DFT results

We ran PBEsol on In2AlSb3 (indium aluminum antimonide) (P3m1) and found that its bulk modulus is 46 GPa.
We ran PBEsol on Pd (Fm-3m) and found that its bulk modulus is 205 GPa. Experiment gives it a bulk modulus of 189 GPa (isothermal).